Task: estimate the PBE result for an ultrathin sheet of ordered HfTe₁.₅S₁.₅ (remark: doubtful).
Answer: E_vac − E_F 4.66 eV

Q: What does r²SCAN+SOC give for a film, in (101̄0) orientation, of TaN (≈7 Å thick, Ta → V substitution at the outermost Ta sites)?
A: The E_vac − E_F is 3.98 eV.

Task: estimate the PBE result for ordered W₀.₂₅Mo₀.₇₅N (112̄0) (P6̄m2, no. 187) (4.3 Å thick).
Answer: E_vac − E_F 4.04 eV

Q: What does LDA give for ordered Ta₀.₅Nb₀.₅P (010) (Cm, no. 8) (8.3 Å thick)?
A: The E_vac − E_F is 4.91 eV.

Q: What does PBEsol give for a film, in (110) orientation, of CoSi₂ (≈9 Å thick, Si → V substitution at the outermost Si sites)?
A: The E_vac − E_F is 4.72 eV.

Task: estimate the PBEsol result for a film, in (001) orientation, of SnZnSb₂ (≈14 Å thick, Sb → P substitution at the outermost Sb sites).
Answer: E_vac − E_F 5.24 eV

Task: estimate the PBE result for the (10-10) surface of Hf2S (P63/mmc) (5.9 Å film).
Answer: E_vac − E_F 3.97 eV

Task: estimate the PBEsol result for hcp Ru (112̄0) (5.4 Å thick).
Answer: E_vac − E_F 4.34 eV
When Ru (P63/mmc) is measured, the work function is 4.5 eV.

Task: estimate the PBEsol result for MnP-type NiGe (010) (7.0 Å thick).
Answer: E_vac − E_F 4.62 eV

Task: estimate the PBE result for D019 Co₃Nb (0001) (6.2 Å thick).
Answer: E_vac − E_F 4.92 eV

Task: estimate the PBE result for the (100) surface of FeNiB2 (I-4m2) (5.9 Å film).
Answer: E_vac − E_F 4.88 eV

Task: estimate the LDA result for CoFeReTi (110) (P4mm, no. 99) (4.2 Å thick).
Answer: E_vac − E_F 4.68 eV

Q: What does LDA give for Tl₂Ba (101̄0) (P6₃/mmc, no. 194) (13.6 Å thick)?
A: The E_vac − E_F is 3.90 eV.

Task: estimate the PBEsol result for an I-on-S substitution (I_S) (6-fold site) in a sheet of Sb₂S₃ (-0.5% in-plane biaxial strain, 3.7% I doping).
Answer: E_vac − E_F 4.59 eV

Task: estimate the revPBE result for pyrite IrO₂ (001) (4.9 Å thick).
Answer: E_vac − E_F 5.27 eV

Q: What does LDA give for a sheet of Ni2P2As3F3 (Cm) (1 layer) (remark: doubtful)?
A: The E_vac − E_F is 4.94 eV.